crystal	case	method	remark	result
bilayer of a-SiO2 on top of a-InGaZnO4	O atom (bonded to 1 H at 1.00 Å, 1 Ga at 1.86 Å and 2 Zn at 2.13 to 2.28 Å; bonded to the added H; 6.8 Å into the amorphous InGaZnO4 from the interface) at W on Ga's site with added H (charge +4; 6.8 Å into the amorphous InGaZnO4 from the interface) in a stack	PBEsol ΔSCF on HSE06 geometries	atoms' shifts narrowly missed their lab check; one small model of the interface; includes a wider rearrangement of the stack; an unsure alignment	O 1s core-level shift relative to the same atom in the defect-free structure 2.23 eV; ΔE_B^initial(O 1s) vs. the same atom without the defect 1.68 eV; screening part of the defect-induced O 1s core-level shift (same atom, with vs. without the defect) 0.55 eV
surface-chlorinated monoclinic HfO2(-111) (Cl coverage: 9.2 atoms/nm²)	reaction Hf(tfac)2* + Cl* + Htfac(g) → Hf(tfac)3* + HCl(g) (tfac = trifluoroacetylacetonate) at a top Hf atom (originally bonded to 4 O and 3 Cl), 1.31 nm² surface cell	RPBE//r2SCAN+rVV10	not checked against measurements; crowded by its periodic images; includes the strain of a crowded layer; may include a rearrangement of the surface	reaction energy ΔE for taking up the ligand 1.68 eV